Calculated properties

An N atom (in C6H19N3OTa; bonded to 2 C and Ta; accepting an H bond from O; one of 2 alike) of the adsorbed product of the step O-Ta(NMe2)4* + H2O → O-Ta(NMe2)3(OH)* + HNMe2 (earlier: Ta(NMe2)5 binds at O-H and loses NMe2 as HNMe2) on hydroxylated monoclinic HfO2(-111) surface (2.3 terminal OH/nm², 2.3 bridging OH/nm²) (adsorbate coverage of 0.76 per nm²) was studied in r²SCAN ΔSCF on r²SCAN+rVV10 geometries (remark: not checked against measurements; the product may have lower forms), where its core-level N 1s binding-energy shift (relative to N bonded to 2 C and Ta in gaseous Ta(NMe2)5, a mean over 5 such atoms) equals 0.20 eV, its initial-state part of the N 1s shift (relative to N bonded to 2 C and Ta in gaseous Ta(NMe2)5, a mean over 5 such atoms) equals 1.15 eV and its final-state (screening) part of the N 1s shift (relative to N bonded to 2 C and Ta in gaseous Ta(NMe2)5, a mean over 5 such atoms) equals -0.95 eV.
One impact of a neutral 25 eV Kr atom on amorphous SiO2 with 1.4 free OH groups per nm² (incidence along the surface normal, impact parameter 0.34 Å with respect to O at 0.6 Å depth and 1.46 Å with respect to Si at 1.2 Å depth, surface temperature 0 K, depth counted downward from the top host atom) was studied in r²SCAN molecular dynamics (remark: the total energy wasn't well conserved; one trajectory, not a mean; a learned potential made the glass), where its kinetic energy of the slab (at 59.7 fs) equals 7.26 eV, its kinetic energy of the slab (at 79.2 fs) equals 6.48 eV, its kinetic energy of the slab (at 149.7 fs) equals 8.82 eV, its kinetic energy of the slab (at 250.2 fs) equals 8.49 eV, its kinetic energy of the slab (at 398.7 fs) equals 6.12 eV and its kinetic energy of the slab (at 560.7 fs) equals 4.39 eV.
Tc on Zr's site in monoclinic ZrO2 (P21/c) (charge +2, spin 1/2, about C1 symmetry, nucleus: O with 1 Tc at 2.15 Å, 3 Zr at 2.18 to 2.31 Å and 2 O at 2.38 to 2.44 Å, 2.15 Å from the atom with the most spin) was studied in DFT-HSE06, where its principal ¹⁷O hyperfine value (smallest in size) equals 1.15 MHz, its principal ¹⁷O hyperfine value (middle in size) equals -2.43 MHz, its principal ¹⁷O hyperfine value (largest in size) equals 8.84 MHz and its core-polarization part of the isotropic ¹⁷O hyperfine coupling equals -1.92 MHz.
Within RPBE//rev-vdW-DF2, the elementary step CuI* → Cu* + I* on the Al-terminated θ-CuAl2(001) surface pre-covered with 3.4 CH3CH(CH2)CH3 per nm² (simulation cell of 1.46 nm² in the surface plane) (remark: this method puts whole depositions too far uphill; the surface itself rearranges) is found to have a reaction energy (each species adsorbed separately) of -0.39 eV.
The reaction H2O(g) + C2H5* → OH* + C2H6(g) (exchange with a surface group; the molecule's H atom bonds to the surface group's C atom, and the rest of the molecule stays on the surface) at a surface Ga atom on otherwise adsorbate-free GaN(11-20) surface (neighbouring N capped by H, 1.14 nm² simulation cell) was studied in rev-vdW-DF2//r²SCAN+rVV10 (remark: not checked against measurements), where its activation barrier (from the adsorbed state) equals 1.32 eV, its transition-state energy (relative to the separated reactants) equals -0.09 eV and its reverse barrier (from the adsorbed products) equals 0.49 eV.
One impact of a neutral 35 eV Ar atom on β-Si3N4(0001) (clean, reconstructed surface) (impact along the surface normal, aimed at 0.1 Å from the centre of the broadest gap between the top-lying atoms, b = 0.24 Å relative to N 1.7 Å below the top and b = 1.54 Å relative to Si 1.9 Å below the top, slab at 0 K) was studied in r²SCAN molecular dynamics (remark: not checked against measurements; one trajectory, not a mean), where its number of the slab's bonds left broken equals 0.00.
gaseous Si(NEtMe)(OMe)2 (name: (ethylmethylamido)dimethoxosilicon) was studied in binary-encounter-Bethe (BEB) theory on Hartree-Fock orbitals with an ωB97M-V threshold (remark: this method missed its lab check), where its peak total electron-impact ionization cross section equals 21.2 Å².
C2H5* dissociation to CH3CH* + H* on the (110) face of Al-terminated D0₂₃ (ZrAl3-type) ZrAl3 was studied in harmonic transition-state theory on RPBE//rev-vdW-DF2, where its log10 of the forward rate constant in s⁻¹ (200 °C) equals -0.7, its log10 of the forward rate constant in s⁻¹ (300 °C) equals 1.6, its log10 of the forward rate constant in s⁻¹ (400 °C) equals 3.2 and its log10 of the backward rate constant in s⁻¹ (300 °C, per site at unit coverages) equals 1.5.
Within LAK on r²SCAN geometries, an O atom (bonded to 3 In; 2.99 Å from the defect) at an O vacancy holding one H (charge +1; as H on metal; the missing O was bonded to 3 In; nearest metals In at 2.1 Å, In at 2.3 Å, In at 2.5 Å, In at 3.1 Å and In at 3.2 Å) in amorphous indium gallium zinc oxide with an atomic ratio of In:Ga:Zn = 4:1:1 (remark: such values missed their lab check; a learned potential made the glass) is found to have a quadrupole coupling C_Q of ¹⁷O of 4.04 MHz.
the reaction Ir(MeCp)(chd)* → Ir(chd)* + (MeCp)* on Ir(211) precovered with 7.7 O per nm² (1.82 nm² cell, chd: 1,3-cyclohexadiene) was studied in harmonic transition-state theory on rev-vdW-DF2 (remark: this method missed its lab check on clean surfaces' barriers; an adsorbate's ring lies on the surface, and has nearly left its metal; an adsorbed state may be short-lived; may be too fast, as any rise to the separated fragments isn't counted), where its log10 of the forward rate constant in s⁻¹ (200 °C) equals 12.3, its log10 of the forward rate constant in s⁻¹ (300 °C) equals 12.3 and its log10 of the forward rate constant in s⁻¹ (400 °C) equals 12.3.
A Si dangling bond (backed by two Si and one Ge, a model of the Pb1 centre) near the interface of SiO2 on strained Si0.75Ge0.25(001), lattice-matched in-plane to Si (1.0 Å into the Si0.75Ge0.25 from interface 1, total charge 0, reaction: Si-Cl + H2O → Si-OH + HCl) was studied in RPBE + transition-state theory with a kT/h prefactor (remark: one path at one site in one model; an end point may not be fully relaxed; not checked against measurements), where its log10 of the zero-point-corrected forward rate per second (at 125 °C) equals -5.1, its log10 of the zero-point-corrected forward rate per second (at 400 °C) equals 2.5, its log10 of the zero-point-corrected reverse rate per second (at 125 °C) equals 2.6 and its log10 of the zero-point-corrected reverse rate per second (at 400 °C) equals 7.0.
Within RPBE//rev-vdW-DF2, N2H4* → 2 NH2* on Cp-precovered Rh(211) (1.7 Cp/nm²) (simulation cell of 1.78 nm² in the surface plane) (remark: the search may have missed a lower arrangement of the layer) is found to have an activation barrier from the adsorbed reactant of 0.26 eV and a reverse activation barrier from the separately adsorbed products of 2.54 eV.